At the PET-OMat-S (machine-learned potential) level, Hf5Ni3 (P4/mmm, #123) shows a lowest zone-center optical phonon frequency (negative if imaginary) of 40.71 cm⁻¹.
According to r²SCAN+D3(BJ), LaHI2 (R3m, #160) has a lowest zone-center optical phonon frequency (negative if imaginary) of 71.67 cm⁻¹.
At the MACE-MPA-0 (machine-learned potential) level, Li2KAsI6 (R-3) shows a lowest zone-center optical phonon frequency (negative if imaginary) of 39.14 cm⁻¹.
At the r²SCAN+D3(BJ) level, C10H16N4O4 (P2_1/c, #14) (at 1 GPa) shows a lowest zone-center optical phonon frequency (negative if imaginary) of 24.24 cm⁻¹.
At the PBEsol level, Pb3Zn2S5 (I4/mmm) shows a lowest zone-center optical phonon frequency (negative if imaginary) of -165.5 cm⁻¹.
According to r2SCAN, a sheet of Sn2PtS6 has a lowest zone-center optical phonon frequency (negative if imaginary) of 62.12 cm⁻¹.
At the PET-OMAD-S (machine-learned potential) level, In5GaP5As (P3m1) shows a lowest zone-center optical phonon frequency (negative if imaginary) of 31.58 cm⁻¹.
According to PET-OMat-S (machine-learned potential), Ti4Mo3 (I4/mmm, #139) has a lowest zone-center optical phonon frequency (negative if imaginary) of 42.56 cm⁻¹.
At the MACE-MPA-0 (machine-learned potential) level, MgSn5Te6 (C2/m, #12) shows a lowest zone-center optical phonon frequency (negative if imaginary) of 24.62 cm⁻¹.
At the PET-OMat-S (machine-learned potential) level, Cr3Ni5 (Cmmm, #65) shows a lowest zone-center optical phonon frequency (negative if imaginary) of 142.0 cm⁻¹.
According to SevenNet-l3i5 (machine-learned potential), Pb7S2SeTe4 (R3m, #160) has a lowest zone-center optical phonon frequency (negative if imaginary) of 14.78 cm⁻¹.
According to Stillinger-Weber (force field), ordered HgS0.5Se0.5 (P3m1, #156) has a lowest zone-center optical phonon frequency (negative if imaginary) of 49.95 cm⁻¹.
According to rev-vdW-DF2, PbSrSbBr (R3m, #160) has a lowest zone-center optical phonon frequency (negative if imaginary) of 59.43 cm⁻¹, an E_onset (α = 10 μm⁻¹) of 1.590 eV, a reflectance at 589 nm of 34.67 %, a refractive index at 589 nm of 3.646, an extinction coefficient at 589 nm of 0.859 and a refractive index at 193 nm of 1.095.
According to r2SCAN, Cd4Sn2S3Se3 (Cm) has a lowest zone-center optical phonon frequency (negative if imaginary) of 33.67 cm⁻¹.
According to HSE06+D3, COSe (R3m, #160) has a lowest zone-center optical phonon frequency (negative if imaginary) of 76.73 cm⁻¹.
According to EAM (force field), Co2PtCu8 (C2/m, #12) has a lowest zone-center optical phonon frequency (negative if imaginary) of 96.85 cm⁻¹.
At the PET-OMAD-S (machine-learned potential) level, Ga7P3As3Sb (Imm2, #44) shows a lowest zone-center optical phonon frequency (negative if imaginary) of 43.84 cm⁻¹.
According to PBEsol, Sb2AsTe (R-3m, #166) has a lowest zone-center optical phonon frequency (negative if imaginary) of 53.18 cm⁻¹.
At the PBEsol level, Hg2ZnO3 (Cmc2_1, #36) shows a lowest zone-center optical phonon frequency (negative if imaginary) of 31.70 cm⁻¹.
At the MACE-MPA-0 (machine-learned potential) level, MgSn4Se5 (I4/m, #87) shows a lowest zone-center optical phonon frequency (negative if imaginary) of -53.17 cm⁻¹.
According to PET-OMAD-S (machine-learned potential), Ag3Hg (Pm-3m, #221) has a lowest zone-center optical phonon frequency (negative if imaginary) of 95.15 cm⁻¹.
At the PET-MAD-S 1.6+D3(BJ) (machine-learned potential) level, Sr2ZnPBi (Cmc2_1, #36) shows a lowest zone-center optical phonon frequency (negative if imaginary) of 51.23 cm⁻¹.
According to PBEsol, ZnPb2SnS4 (C2/m) has a lowest zone-center optical phonon frequency (negative if imaginary) of -45.98 cm⁻¹.
According to PET-OMat-S (machine-learned potential), PbMn2N3 (Cmcm, #63) has a lowest zone-center optical phonon frequency (negative if imaginary) of -69.21 cm⁻¹.